With AM05, we obtain for BeZnB in F4̄3m, no. 216 (remark: without LO-TO splitting) a top zone-centre optical mode of 524 cm⁻¹.
Calculations on ScGaBi₂S₆ in Pm, no. 6 with DFT-PBEsol (remark: doubtful) yield an orientationally averaged electronic relative permittivity εr,∞ of 10.37 and a long-wavelength refractive index n∞ averaged over polarisation directions of 3.220.
With r²SCAN+SOC, we obtain for Sc₂AlIn in Fm3̄m, no. 225 a density of states within about 0.2 eV of the Fermi energy of 0.463 states/eV per atom and an average Fermi velocity of 2.909 10⁵ m/s.
Calculations on CoRhSi₄ in P4/mmm, no. 123 with HSEsol (remark: doubtful: it includes the strain energy of another functional's geometry) yield a mixing energy relative to CoSi₂ and RhSi₂ in the Fm3̄m structure of -15.47 meV atom⁻¹.
With B3LYP, we obtain for CdSbP in C2, no. 5 an average volume per atom of 29 Å3/atom.
Calculations on VGeSb in I4mm (on the lattice of VGeAs) with DFT (r2SCAN) (remark: without LO-TO splitting) yield a top zone-centre optical mode of 300 cm⁻¹.
With DFT-PBEsol, we obtain for Ag2In2SeS3 in C2 (+1% biaxial strain in the (001) plane) a calculated smallest direct gap of 0.155 eV.
Calculations on Al₅P₄Sb in I4̄, no. 82 with hybrid DFT (HSE06) yield a calculated band-gap energy of 2.1 eV.